Compound; Space group; Case; Method; Remark; Result
ordered Hf1.5Ti1.5CN2; #156; molybdenum at the hafnium position (Mo_Hf) (site 2 of 3), 1 in 12; DFT (PBEsol); -; density of states N(E) averaged over approximately EF ± 0.4 eV 0.301 states/eV per atom
B1 TiC; -; -; WC; -; density of states N(E) averaged over approximately EF ± 0.4 eV 0.162 states/eV per atom
Ca2TiIr3; P63/mmc; neutral Ca-on-Ir antisite, 36-atom cell; optB88-vdW; -; density of states N(E) averaged over approximately EF ± 0.4 eV 0.634 states/eV per atom
AgCuIn4; #66; neutral silver antisite on the copper site (Ag_Cu), 36-atom cell; HSE06 hybrid DFT; -; density of states N(E) averaged over approximately EF ± 0.4 eV 0.306 states/eV per atom
α-MoB2; #191; -; r2SCAN meta-GGA; -; density of states N(E) averaged over approximately EF ± 0.4 eV 0.471 states/eV per atom
CaCu8As4; #87; -; HSE06 hybrid DFT; -; density of states N(E) averaged over approximately EF ± 0.4 eV 0.231 states/eV per atom
Sc8BiSb5; #82; lead at the antimony position (Pb_Sb) (site 1 of 2), 1 in 10; DFT (PBEsol); -; density of states N(E) averaged over approximately EF ± 0.4 eV 0.938 states/eV per atom
Y3Zn4Al7; #2; neutral yttrium antisite on the aluminum site (Y_Al) (next to 5 Al, 2 Y and 3 Zn), 28-atom cell; vdW-DF-cx; -; density of states N(E) averaged over approximately EF ± 0.4 eV 0.404 states/eV per atom
WMoGeSi3; P4/mmm; neutral Si vacancy (next to 1 Ge, 4 Mo, 4 Si and 1 W), 48-atom cell; DFT (PBEsol); -; density of states N(E) averaged over approximately EF ± 0.4 eV 0.263 states/eV per atom
Hf4GeC2Bi; P-6m2; Sb substituting for Ge, 1 in 4; HISS; -; density of states N(E) averaged over approximately EF ± 0.4 eV 0.339 states/eV per atom
Sr2Cu; #140; manganese at the copper position (Mn_Cu), 1 in 8; r2SCAN+rVV10; -; "density of states N(E) averaged over approximately EF ± 0.4 eV 0.799 states/eV per atom; degree of spin polarisation around EF -4.50 %; total spin moment ms of the cell 4.802 μB; largest on-site spin moment 4.370 μB"
Au5Sb3; #25; -; HSE06 hybrid DFT; doubtful; density of states N(E) averaged over approximately EF ± 0.4 eV 0.281 states/eV per atom
Hf2Ti2Al3; #65; -; TM; -; density of states N(E) averaged over approximately EF ± 0.4 eV 0.594 states/eV per atom
perovskite SrFeO3; -; nickel at the iron position (Ni_Fe), 1 in 8; r2SCAN+rVV10; -; "density of states N(E) averaged over approximately EF ± 0.4 eV 0.128 states/eV per atom; degree of spin polarisation around EF 21.09 %; total spin moment ms of the cell 27.52 μB; largest on-site spin moment 3.167 μB"
LiRhGa2; Fm-3m; -; r2SCAN+rVV10+SOC; -; density of states N(E) averaged over approximately EF ± 0.4 eV 0.337 states/eV per atom
TiWPt2Al4; #25; neutral aluminum vacancy defect (Vac_Al) (site 2 of 4), 32-atom cell; r2SCAN meta-GGA; -; density of states N(E) averaged over approximately EF ± 0.4 eV 0.550 states/eV per atom